{"compound": "hydroxylated hexagonal La2O3(0001) at a coverage of 10.0 OH per nm²", "system": "reaction O-H* + O-AlMe(OiPr)* → (O)2Al(OiPr)* + CH4 (later ligand exchange; following O-H* + AlMe2(OiPr) → O-AlMe(OiPr)* + CH4; the grafted Al is bonded to one O and one OH of the surface), 1.20 nm² cell", "method": "ωB97M-V//r2SCAN+rVV10", "remark": "r2SCAN+rVV10 missed its lab check on barriers; may be largely strain", "E_a [eV]": 1.73, "reverse activation energy from the adsorbed products [eV]": 1.78}
{"compound": "gaseous LiMe", "system": "name: methyllithium", "method": "binary-encounter-Bethe (BEB) theory on G0W0 levels//ωB97X-D3(BJ)", "remark": "this method missed its lab check", "maximum total electron-impact ionization cross section [Å²]": 6.72}
{"compound": "wurtzite ZnO", "system": "vacancy-silver pair (V_{Zn}–Ag_{Zn}), charge +1, spin 1, about C1 symmetry, nucleus: O with 3 Zn at 1.97 to 1.99 Å and 1 Ag at 2.25 Å, 6.25 Å from the atom with the most spin", "method": "DFT-HSE06", "remark": "the ground state is unsure", "p-orbital spin population in the atom's PAW sphere [electrons]": -0.141}
{"compound": "I-doped In2O3 (Ia-3, 9.5×10²⁰ cm⁻³, 2.08% of O sites substituted)", "system": "periodic array of neutral dopants, at the undoped r2SCAN lattice, no spin-orbit coupling", "method": "HSE06 on r2SCAN geometries", "remark": "not checked against measurements", "number of conduction electrons per impurity atom": 1, "theoretical E_g (undoped host) [eV]": 2.587}